Computed values

- molybdenum sulfide selenide (space group C2/m), -2% (100) biaxial strain: r²SCAN+D3(BJ) longest distance from Mo to its first shell of neighbours 2.518 Å, strain normal to the (100) plane 0.871 %